{"formula": "P42/nmc-phase HfO2 whose cation sites are 9.38% Mg and whose O sites are 4.69% vacant, the vacancies compensating the dopant", "case": "relaxed lattice parameters and positions (zero stress), one Hf29Mg3O61 SQS, no configurational averaging", "xc": "r2SCAN+rVV10", "remark": "not checked against measurements; the tetragonal cell is distorted, and is tetragonal only on average; nearer to cubic than to tetragonal", "mean optical permittivity": 4.57}
{"formula": "Pca21-phase ZrO2 with Ta on 12.5% and vacancies on 3.12% of the cation sites, the vacancies compensating the dopant charge", "case": "relaxed lattice parameters and positions (zero stress), one Zr27Ta4O64 SQS, no configurational averaging", "xc": "r2SCAN+rVV10", "remark": "not checked against measurements", "mean optical permittivity": 5.12}
{"formula": "P42/nmc-phase ZrO2 whose cation sites are 6.25% Ca and whose O sites are 3.12% vacant, the vacancies compensating the dopant", "case": "relaxed lattice parameters and positions (zero stress), one Zr30Ca2O62 SQS, no configurational averaging", "xc": "r2SCAN+rVV10", "remark": "not checked against measurements; the cell is held, and may deform if free", "mean optical permittivity": 4.96}
{"formula": "monoclinic (P21/c) HfO2 with N on 9.38% of the anion sites and compensating vacancies on 4.69% of the O sites", "case": "stress-free, Hf32O55N6 cell", "xc": "HSE06", "remark": "not checked against measurements", "mean optical permittivity": 4.48}
{"formula": "monoclinic ZrO2, space group P21/c, with Sr on 3.12% and W on 3.12% of cation sites", "case": "relaxed lattice parameters and positions (zero stress), one Zr30SrWO64 SQS, no configurational averaging", "xc": "HSE06", "remark": "not checked against measurements", "mean optical permittivity": 4.53}
{"formula": "polar orthorhombic Hf0.5Zr0.5O2 with Ce substituting for 25% of the cations", "case": "relaxed lattice parameters and positions (zero stress), one Hf12Zr12Ce8O64 SQS, no configurational averaging", "xc": "LDA", "remark": "not checked against measurements; the polar phase is strongly distorted", "mean optical permittivity": 5.97}
{"formula": "polar orthorhombic (Pca21) ZrO2 with Si on 6.25% of the cation sites and Ce on 6.25% of the cation sites", "case": "relaxed lattice parameters and positions (zero stress), one Zr28Si2Ce2O64 SQS, no configurational averaging", "xc": "r2SCAN+rVV10", "remark": "not checked against measurements", "mean optical permittivity": 5.10}
{"formula": "tetragonal P42/nmc HfO2 with Sn substituting 6.25% of the cations", "case": "in-plane lattice fixed to the polar phase's (111) plane at 0% biaxial strain, most stable orientation of this phase, one Hf30Sn2O64 special quasirandom structure", "xc": "PBEsol", "remark": "not checked against measurements; the tetragonal cell is distorted, and is tetragonal only on average", "mean optical permittivity": 5.13}
{"formula": "Sb-doped polar orthorhombic Hf0.5Zr0.5O2 (Pca2₁) with Sb on 18.8% of cation sites and charge-compensating vacancies on 4.69% of O sites", "case": "relaxed lattice parameters and positions (zero stress), one Hf13Zr13Sb6O61 SQS, no configurational averaging", "xc": "r2SCAN+rVV10", "remark": "not checked against measurements", "mean optical permittivity": 5.17}
{"formula": "P42/nmc-phase Hf0.5Zr0.5O2 whose cation sites are 6.25% Sc and whose O sites are 1.56% vacant, the vacancies compensating the dopant", "case": "in-plane lattice fixed to the polar phase's (001) plane at 0% biaxial strain, most stable orientation of this phase, one Hf15Zr15Sc2O63 special quasirandom structure", "xc": "LDA", "remark": "not checked against measurements", "mean optical permittivity": 5.33}
{"formula": "P21/c-phase Hf0.5Zr0.5O2 with 3.12% of cation sites La, 3.12% of cation sites Ga and 1.56% of O sites vacant to compensate charge", "case": "relaxed lattice parameters and positions (zero stress), one Hf15Zr15LaGaO63 SQS, no configurational averaging", "xc": "PBEsol", "remark": "not checked against measurements", "mean optical permittivity": 5.10}
{"formula": "tetragonal P42/nmc phase of ZrO2 with 1.56% of the O sublattice left vacant without charge compensation", "case": "epitaxially matched to polar-phase (111) at +2% in-plane biaxial strain, oriented to minimize its own energy, Zr32O63 cell", "xc": "r2SCAN", "remark": "not checked against measurements; the tetragonal cell is distorted, and is tetragonal only on average", "mean optical permittivity": 5.18}
{"formula": "P42/nmc-phase ZrO2 whose cation sites are 6.25% Mg and whose O sites are 3.12% vacant, the vacancies compensating the dopant", "case": "relaxed lattice parameters and positions (zero stress), one Zr30Mg2O62 SQS, no configurational averaging", "xc": "PBEsol", "remark": "not checked against measurements", "mean optical permittivity": 5.40}
{"formula": "tetragonal P42/nmc Hf0.5Zr0.5O2 with Ge substituting 6.25% of the cations", "case": "in-plane lattice fixed to the polar phase's (001) plane at -2% biaxial strain, most stable orientation of this phase, one Hf15Zr15Ge2O64 special quasirandom structure", "xc": "r2SCAN+rVV10", "remark": "not checked against measurements", "mean optical permittivity": 4.89}
{"formula": "Y+Nb co-substituted HfO2 with the tetragonal P42/nmc structure (cation-site fractions: 12.5% Y, 12.5% Nb)", "case": "relaxed lattice parameters and positions (zero stress), one Hf24Y4Nb4O64 SQS, no configurational averaging", "xc": "LDA", "remark": "not checked against measurements", "mean optical permittivity": 5.30}
{"formula": "monoclinic HfO2, space group P21/c, with Gd on 6.25% and Nb on 6.25% of cation sites", "case": "relaxed lattice parameters and positions (zero stress), one Hf28Gd2Nb2O64 SQS, no configurational averaging", "xc": "LDA", "remark": "not checked against measurements", "mean optical permittivity": 5.10}